{"formula": "Pd2Pt5B2", "sg": "P-1", "xc": "DFT (r2SCAN)", "interband ε2 (3 eV)": 10, "interband ε2 (5 eV)": 7.9}